DFT-r2SCAN gives an O atom (bonded to 1 Ga and 3 Zn; 3.35 Å from the defect) at interstitial H (charge -1; as a hydroxyl; nearest metals Zn at 2.3 Å, Zn at 2.5 Å, Zn at 2.6 Å, Zn at 2.6 Å and Ga at 2.8 Å) in amorphous Ga-Zn mixed oxide with a molar Ga-to-Zn ratio of 1:1 (remark: such values missed their lab check; a learned potential made the glass; metals trap two of the electrons) a quadrupole coupling C_Q of ¹⁷O of 4.75 MHz and a field-gradient asymmetry η of 0.72.
HISS gives an As vacancy near the interface of Al2O3 on As-terminated In0.5Ga0.5As(001) (9.7 Å into the In0.5Ga0.5As from interface 1, the upper As-terminated (001) face of In0.5Ga0.5As against Al2O3, at a site bonded to 2 Ga + 2 In, Fermi level at the VBM of In0.5Ga0.5As, against grey As) (remark: one site in one model; the defect moves or rebonds away from this site; not converged with the cell's size; not checked against measurements) a formation energy (charge -3) of 6.68 eV.
harmonic transition-state theory on RPBE//rev-vdW-DF2 gives the dissociation of adsorbed CH<sub>3</sub>CH(CH<sub>3</sub>)CH<sub>3</sub> into adsorbed CH<sub>3</sub>CH(CH<sub>2</sub>)CH<sub>3</sub> and H on the Al/Ru-terminated RuAl(110) surface (remark: the reactant is unbound in this method, so this means little) a log10 of the forward rate constant in s⁻¹ (200 °C) of 4.8, a log10 of the forward rate constant in s⁻¹ (300 °C) of 6.1 and a log10 of the forward rate constant in s⁻¹ (400 °C) of 7.1.
r2SCAN on PBEsol geometries gives amorphous solid Rh<sub>65</sub>Ta<sub>35</sub> (prepared by the melt-quenching technique) (remark: a learned potential made the glass) a density of states at the Fermi level of 0.63 states/(eV atom).
r2SCAN+rVV10//rev-vdW-DF2 gives Cl* on Si-terminated NiSi<sub>2</sub>(111) with CH<sub>3</sub>* preadsorbed at a coverage of 5.2 nm⁻² (A = 1.15 nm²) (remark: the same calculation in rev-vdW-DF2 missed its lab check on clean surfaces) an adsorption energy (negative if bound) of -3.66 eV and a change in adsorption energy from the clean surface (positive if weaker) of 0.02 eV.
LC-ωPBE-D3(BJ)/SMD//B3LYP-D4 predicts that Si-O scission by H<sub>3</sub>PO<sub>4</sub>(aq) in SiF<sub>3</sub>-OGa(OH)<sub>2</sub>(H<sub>2</sub>O) (Ga silicate cluster) (explicit solvation by 3 further H2O, 1 mol dm⁻³ etchant, by an associative mechanism) (remark: this method missed its lab check; the metal has fewer neighbors than in many solids, so may react far more easily than its film; the metal may hold too few waters; forms with a further bridge, which can be much lower, were left out) has a Gibbs energy barrier at 25 °C (largest rise from the reactants or any minimum reached first) of 35.1 kJ/mol and a log10 of the Eyring rate per bond in s⁻¹ (25 °C, 1 mol/L of etchant) of 6.6.
DFT-r2SCAN predicts that a Zn atom (bonded to 4 O; 3.85 Å from the defect) at an O vacancy holding one H (charge +1; as H on metal; the missing O was bonded to 2 In and 1 Zn; nearest metals In at 2.0 Å, Zn at 2.1 Å, In at 2.1 Å, Zn at 2.9 Å and Ga at 3.6 Å) in amorphous oxide with a metal composition of In:Ga:Zn = 2:1:2 (remark: such values missed their lab check; a learned potential made the glass) has a quadrupole coupling C_Q of ⁶⁷Zn of -18.3 MHz and a field-gradient asymmetry η of 0.40.
LAK on r2SCAN geometries gives an O atom (of a hydroxyl; neighbours Ga at 1.93 Å (which has 5 O), Ga at 1.94 Å (4 O); H at 0.970 Å; 0.97 Å from the defect) at interstitial H (charge +1; as a hydroxyl; nearest metals Ga at 2.5 Å, Ga at 2.5 Å, Zn at 2.9 Å, In at 3.0 Å and In at 3.9 Å) in amorphous In-Ga-Zn oxide (In:Ga:Zn = 1:2:1) (remark: such values missed their lab check; a learned potential made the glass) a quadrupole coupling C_Q of ¹⁷O of 7.38 MHz and a field-gradient asymmetry η of 0.87.